Computed values

formula & space group & system & functional & remark & result \\
\hline
Cd3ZnS4 & Cm & - & r2SCAN+D4 & - & hole mass (harmonic mean over directions) 0.428 m_e \\
ordered Hf₀.₅Ti₀.₅GeSi(100) surface & C2 & film 8.8 angstroms in thickness & PBEsol & - & work function 3.98 eV \\
RuIr(110) surface & P4/mmm & film 11.4 angstroms in thickness & r2SCAN & - & density of states within about 0.2 eV of the Fermi level 1.144 states/eV per atom \\
B₄P₃N & - & 2D form & LDA & - & mean in-plane Young's modulus of the sheet 158.4 N/m \\
SnSiGe2 & P3m1 & (11-20) surface, 8.2 Å film, hydrogen-capped & LDA & - & theoretical band gap 1.14 eV \\
ordered K₀.₅Na₀.₅Ta₀.₅Nb₀.₅O₃ & R3m & - & PBE & - & volume 12.9 Å³/atom \\
TiAl4 & - & (100) film, about 11 Å thick ({210} on the underlying cubic axes) & PBE & - & density of states within about 0.2 eV of the Fermi level 0.550 states/eV per atom \\
TaAs & I41md & - & PBEsol & - & formation energy -0.59 eV/atom \\
SnPtS₄ & C2/m & - & PET-OMat-S+D3(BJ) (machine-learned potential) & without LO-TO splitting & highest zone-center phonon frequency 336 cm-1 \\
PtNiGeSi & Pmn21 & (100) surface, 5.4 Å film & PBE & - & density of states within about 0.2 eV of the Fermi level 0.563 states/eV per atom \\
SnCuO₂ & P4mm & 2D form, thickness of 3 layers & revPBE+D3(BJ) & doubtful & work function 5.13 eV \\
WMo2 & Fmmm & (100) surface, 7.8 Å film & r2SCAN & - & density of states within about 0.2 eV of the Fermi level 1.083 states/eV per atom \\